First-principles data

Task: estimate the r²SCAN+rVV10//rev-vdW-DF2 result for gaseous CdBr2 in the saturated vapor over solid CdBr2 (layered structure, space group P63mc, 2 formula units per primitive cell) (remark: the same calculation in rev-vdW-DF2 missed its lab check on differences between like compounds; melting and decomposition are ignored).
Answer: mole fraction (at the temperature where the vapor pressure is 1 Torr) 0.99

Q: What does PBE0-D4//rev-vdW-DF2 give for gaseous SnC2H6S in the saturated vapor over solid Sn3(Me)6S3 (molecular crystal structure, sp. gr. P43212, primitive cell containing 4 f.u.) (remark: the same calculation in rev-vdW-DF2 missed its lab check on differences between like compounds; melting and decomposition are ignored; this method overstates metal-organics' vapor pressures, on average over tenfold)?
A: The mole fraction (at the temperature where the vapor pressure is 1 Torr) is 1.2e-16.